Simulation summary

We ran GGA-PBE on AlCr8Ta3 [P3m1] and found that its lattice constant a is 4.858 Å and its lattice constant c is 7.993 Å.

When Rb4HCl3 [P4/mmm] (-1.5% equibiaxial strain in (100), other strain components zero) is calculated with GGA-PBEsol (remark: without LO-TO splitting), the highest zone-center phonon is 571 cm-1.

When ordered Sn0.5Si0.5O2 [P2] (under uniaxial strain of -0.75% in the [010] direction) is calculated with GGA-PBEsol, the volume is 14.8 Å³/atom.

When Ta3SiC4 [P-43m] (+3% [001] uniaxial strain, lateral dimensions fixed) is calculated with r²SCAN, the mean distance to the nearest neighbour is 2.007 Å, the shortest distance from Ta to its first shell of neighbours is 2.107 Å and the longest distance from Ta to its first shell of neighbours is 2.111 Å.

When a 2D form of MoWS2Se2 (+1.6% uniaxial strain along the shortest lattice vector) is calculated with r²SCAN, the lowest optical phonon at the zone centre (negative if imaginary) is 117.0 cm⁻¹.

We ran GGA-PBEsol on Sc5BN6 [P3m1] and found that its formation energy is -1.46 eV/atom.

We ran PBE+D3(BJ) on CaMgCl4 [C2/m] and found that its calculated band gap is 5.06 eV.

We ran HSE on AlGa2Sc3N6 [P3m1] and found that its calculated smallest direct gap is 3.719 eV.

When ferroelectric NaNO2 (under uniaxial strain of +0.8% in the [010] direction) is calculated with CHGNet 0.3.0 (machine-learned potential) (remark: doubtful: it relaxed to a cell whose proportions differ from the given one's by over 8%), the energy relative to the unstrained cell is 0.122 meV/atom and the uniaxial stress, positive in tension is 0.360 GPa.

We ran GGA-PBEsol on zinc-blende SnC [F-43m] and found that its volume is 15.9 Å³/atom.

We ran GGA-PBEsol on Hf2N2O [Cm] (applied [010]–[100] shear of +6.75%) and found that its calculated smallest direct gap is 1.996 eV.

We ran GGA-PBEsol on SbAlPAs [Pmm2] and found that its bulk modulus is 55 GPa.